Computed values

When an S atom (in SH; bonded to H, and to In of the surface) of the adsorbed product of the step H2S → SH* + H* (H2S dissociates at a bond to H) on pristine InAs (110) facet (adsorption density 0.64 nm⁻²) is calculated with PBEsol ΔSCF on r2SCAN+rVV10 geometries (remark: its lab check passed, but had no case like this; the product may have lower forms), the S 2p3/2 core-level binding energy (CLBE, from the surface's pre-adsorption vacuum level, aligned to one measured peak) is 166.07 eV.
When an added S atom (bonded to 1 H at 1.34 Å and 1 Si at 2.15 Å with an angle of 92°; 0.5 Å into the amorphous SiO2 from the interface) at a Si dangling bond (backed by three Si, a centre of the Pb family) with added SH (charge 0; 0.3 Å into the amorphous SiO2 from the interface) in a stack of Si(001)–SiO₂ interface model 3 is calculated with r2SCAN ΔSCF on HSE06 geometries (remark: atoms' shifts narrowly missed their lab check; one small model of the interface), the S 2p3/2 BE (vs. Si VBM, calibrated to one measured peak) is 162.14 eV.
We ran HSE06 ΔSCF on r2SCAN+rVV10 geometries on an S atom (in CH3O3S; bonded to 3 O and C) of reacted MeSO3H (split into CH3O3S (on Ti) and H (on O)) on hydroxylated anatase TiO₂(001) surface (4.7 terminal OH/nm²) (adsorption density 0.78 nm⁻²) (remark: its lab check passed, but had no case like this; the real surface's full reconstruction is left out; other products may be lower) and found that its S 2p3/2 core-level binding energy (CLBE, from the surface's pre-adsorption vacuum level, aligned to one measured peak) is 174.46 eV.
When an S atom (bonded to H and C, and to Zn of the surface) of intact adsorbed EtSH on clean wurtzite ZnO(101̄0) (adsorption density 0.75 nm⁻²) is calculated with PBEsol ΔSCF on r2SCAN+rVV10 geometries (remark: its lab check passed, but had no case like this; at best metastable, as a reacted form is lower), the S 2p3/2 core-level binding energy (CLBE, from the surface's pre-adsorption vacuum level, aligned to one measured peak) is 169.51 eV.
We ran r2SCAN ΔSCF on r2SCAN+rVV10 geometries on a surface S atom (bonded to Ge, and to Mo of the adsorbate; 0.1 Å above the adsorbate-free surface's top heavy atom) beside the adsorbed product of the step S-H* + MoO2Cl2 → S-MoO2Cl* + HCl on dimerized Ge(100) (2×1) fully covered by SH/H pairs, one per dimer, with the SH groups in line along one side of the row (adsorption density 0.78 nm⁻²) (remark: its lab check passed, but had no case like this; the product may have lower forms; less sure, as electrons probably drifted into a level that the hole pulls down) and found that its S 2p3/2 core-level binding energy (CLBE, from the surface's pre-adsorption vacuum level, aligned to one measured peak) is 167.03 eV.
We ran HSE06 ΔSCF on r2SCAN+rVV10 geometries on an S atom (in SH; bonded to H, and to Sn of the surface; accepting 2 H bonds from O, donating an H bond to O) of the adsorbed product of the step OH* + H2S → SH* + H2O on hydroxylated rutile-phase SnO₂(110) with 4.7 on-top OH and 4.7 bridging OH per square nanometre (adsorption density 0.78 nm⁻²) (remark: its lab check passed, but had no case like this; the product may have lower forms) and found that its S 2p3/2 core-level binding energy (CLBE, from the surface's pre-adsorption vacuum level, aligned to one measured peak) is 167.43 eV.
We ran r2SCAN ΔSCF on r2SCAN+rVV10 geometries on a surface S atom (bonded to 3 O of the adsorbate; 1.1 Å above the adsorbate-free surface's top heavy atom) beside reacted O3 (split into 3 × O (on S and Zn)) on bare zinc-blende ZnS(110) (adsorption density 0.82 nm⁻²) (remark: its lab check passed, but had no case like this; other products may be lower) and found that its S 2p3/2 core-level binding energy (CLBE, from the surface's pre-adsorption vacuum level, aligned to one measured peak) is 172.11 eV, its S 2p3/2 relative binding energy (substrate line set to zero) is 5.03 eV, its initial-state S 2p3/2 chemical shift referenced to the substrate signal is 3.60 eV and its relaxation contribution to the S 2p3/2 chemical shift with respect to the substrate peak is 1.43 eV.
We ran HSE06 ΔSCF on an added S atom (bonded to 1 O at 1.71 Å, 1 In at 2.43 Å, 1 Zn at 2.57 Å and 1 Ga at 2.65 Å; 0.7 Å into the amorphous InGaZnO4 from the interface) at an O vacancy with added S (charge +2; 0.7 Å into the amorphous InGaZnO4 from the interface) in a stack of a-Al₂O₃/a-InGaZnO₄ stack (remark: atoms' shifts narrowly missed their lab check; one small model of the interface; includes a wider rearrangement of the stack; atoms move off their sites) and found that its XPS binding energy of S 2p3/2 from the valence-band edge of amorphous InGaZnO₄, with single-line calibration to experiment is 161.53 eV.